Computed values

| Crystal | Space group | Method | Formation energy [eV per atom] |
|---|---|---|---|
| Ag5SbPON | P-1, #2 | r²SCAN+rVV10 | -0.36 |